When an In atom (with a share of the trapped electrons; neighbours O at 2.18, 2.24 and 2.40 Å; nearest metal Ga at 2.77 Å; 2.56 Å from the defect) at an O vacancy holding one H (charge -1; as H on metal; the missing O was bonded to 1 In, 1 Ga and 1 Zn; nearest metals Ga at 1.8 Å, Zn at 2.1 Å, In at 2.6 Å, Zn at 2.7 Å and Zn at 3.3 Å) in InGaZnO4 with an amorphous structure is calculated with HSE06 ΔSCF on r²SCAN geometries (remark: not checked against measurements; a learned potential made the glass; it may ionize in a larger cell; metals trap two of the electrons, and in HSE06 such forms are almost never as stable as charge +1; includes a lasting rearrangement of the glass; without the cell's charged background, about 0.2 eV higher per unit of positive charge), the In 3d core-level binding energy shift relative to the In average in the defect-free film is -0.32 eV.